{"formula": "SbAs7S12", "sg": "Pm", "xc": "PET-MAD-S 1.6+D3(BJ) (machine-learned potential)", "highest zone-centre vibration of the computed cell [cm⁻¹]": 387.0, "energy of mixing from Sb2S3 and As2S3 in the Pnma structure [meV/atom]": 4.772}
{"formula": "Na3S2O", "sg": "P3", "xc": "PBE", "highest zone-centre vibration of the computed cell [cm⁻¹]": 666.6, "energy of mixing from NaO and NaS in the P-62m structure [meV/atom]": -27.32}
{"formula": "Pb4TeS3", "sg": "Pm-3m", "xc": "PBE", "highest zone-centre vibration of the computed cell [cm⁻¹]": 112.7}
{"formula": "ordered Si0.5Sn0.25Ge0.25", "sg": "P-4m2", "xc": "PW91", "highest zone-centre vibration of the computed cell [cm⁻¹]": 367.8}